Computed values

* 2H-tungsten diselenide (P63/mmc), vanadium incorporated on the tungsten sublattice, biaxial ε_∥ = -0.5% on (0001), 25% V: PBE+D3(BJ) (remark: doubtful: the moment doesn't fit the electron count, so bands are partly filled on this k-mesh) net spin moment of the cell 0.776 μB, largest spin moment on one atom 0.690 μB
* β-indium monoselenide (P63/mmc), neutral indium on the selenium site, 32-atom simulation cell: PBE+D3(BJ) (remark: doubtful) net spin moment of the cell 0.344 μB, largest spin moment on one atom 0.044 μB
* YF3 (yttrium fluoride) (Pm-3m), hafnium incorporated on the yttrium sublattice, 1 of 8 replaced: PBE (remark: doubtful: the moment doesn't fit the electron count, so bands are partly filled on this k-mesh) net spin moment of the cell 0.875 μB, largest spin moment on one atom 0.512 μB
* Ti2Cl3Br3, ruthenium incorporated on the titanium sublattice in a sheet, 1 of 8 replaced: PBE net spin moment of the cell 6 μB, largest spin moment on one atom 0.774 μB
* LiInTe2 (lithium indium telluride) (P3m1), neutral lithium on the indium site, 36-atom simulation cell: PBE (remark: doubtful: the moment doesn't fit the electron count, so bands are partly filled on this k-mesh) net spin moment of the cell 0.510 μB, largest spin moment on one atom 0.138 μB
* rhombohedral Ca3SiO5 (R3m), As substituting for O (site 1 of 9), 1 in 15: optB88-vdW net spin moment of the cell 1 μB, largest spin moment on one atom 0.345 μB
* Si2GeN4 (P1), antimony incorporated on the germanium sublattice (site 2 of 4), 1 of 4 replaced: r²SCAN net spin moment of the cell 1 μB, largest spin moment on one atom 0.245 μB
* Ga4TeSeS2 (P3m1), antimony incorporated on the tellurium sublattice, 1 of 4 replaced: rev-vdW-DF2 (remark: doubtful: the moment doesn't fit the electron count, so bands are partly filled on this k-mesh) net spin moment of the cell 0.556 μB, largest spin moment on one atom 0.103 μB
* Mg3As2 (magnesium arsenide) (P42/nmc), neutral vacant arsenic site (site 2 of 3), 40-atom simulation cell: PBEsol (remark: doubtful: the moment doesn't fit the electron count, so bands are partly filled on this k-mesh) net spin moment of the cell 0.557 μB, largest spin moment on one atom 0.018 μB
* ZrTi3O8 (C222), neutral vacant oxygen site (site 3 of 3), 36-atom simulation cell: PBE (remark: doubtful: the moment doesn't fit the electron count, so bands are partly filled on this k-mesh) net spin moment of the cell 1.333 μB, largest spin moment on one atom 0.121 μB
* LaYNb2O8 (C2), neutral vacant niobium site (site 1 of 2), 24-atom simulation cell: PBEsol net spin moment of the cell 1 μB, largest spin moment on one atom 0.340 μB
* Bi2Se3 (Pnma), Cr substituting for Bi (site 1 of 2), 12.5% Cr: r2SCAN+rVV10 net spin moment of the cell 3 μB, largest spin moment on one atom 3.254 μB